Simulation summary

According to harmonic transition-state theory on optB88-vdW//rev-vdW-DF2, the bond scission of adsorbed SiH₂ that gives SiH* and H* on iridium (100) (remark: the same calculation in rev-vdW-DF2 missed its lab check on barriers; no saddle was found on the path) has a lg(k_fwd/s⁻¹) at 200 °C of 13.0, a lg(k_fwd/s⁻¹) at 300 °C of 13.1, a lg(k_fwd/s⁻¹) at 400 °C of 13.1 and a log10 of the reverse rate coefficient in s⁻¹ per surface site at 300 °C, for unit coverages of the reacting species of -0.4.